Simulation summary

1. IrCo₃Nb₄ [Pm]: r2SCAN density of states within about 0.4 eV of the Fermi energy 0.734 states/eV per atom
2. Y₈C₃NS₄ [R3̄m], point defect V_S⁰ (site 1 of 2), 32-atom cell: HSE03 density of states within about 0.4 eV of the Fermi energy 0.179 states/eV per atom